Computed values

According to PBEsol, the band of the Si-H stretch of SiH bonded to three Si (one mode per cell) at the reacting site after the step SiH3* → SiH* + H2(g) (at two bonded surface atoms (Si-SiH3 and Si-H)) on Si(110) covered with hydrogen except at the reacting site (lateral cell size 1.3 nm²) (remark: the product may have lower forms) has a vibrational frequency in the harmonic approximation of 2091 cm-1.